Crystal & Symmetry & Method & Volume of the MLFF-optimized structure without DFT optimization [A^3/atom] & Formation energy from a machine-learning potential on its own relaxed structure without DFT relaxation [eV per atom] & Energy relative to competing phases from a machine-learning potential, on a geometry optimized with the potential but not with DFT [meV atom⁻¹] \\
\hline
Si2S3F2 & Pnma & a learned potential, on a structure that the potential relaxed and DFT didn't & 21.16 & -1.643 & 88 \\
Ta8C8Te & P-42m & a learned potential, on a structure that the potential relaxed and DFT didn't & 13.34 & -0.506 & 191 \\
Bi2Rh3Mg2 & I4/mmm & a learned potential, on a structure that the potential relaxed and DFT didn't & 18.28 & -0.315 & 77 \\
Ta2Sc5N8 & C2/m & a learned potential, on a structure that the potential relaxed and DFT didn't & 11.64 & -1.779 & 41 \\
V4Ta12AsS3 & P4mm & a learned potential, on a structure that the potential relaxed and DFT didn't & 16.69 & -0.340 & 108 \\
Cu2KPS4 & P3221 & a learned potential, on a structure that the potential relaxed and DFT didn't & 19.74 & -0.646 & 14 \\
AlTi2Si2Se & Cmcm & a learned potential, on a structure that the potential relaxed and DFT didn't & 15.56 & -0.666 & 106 \\
Sn2Ni2Sr3P4 & R-3m & a learned potential, on a structure that the potential relaxed and DFT didn't & 22.12 & -0.782 & 79 \\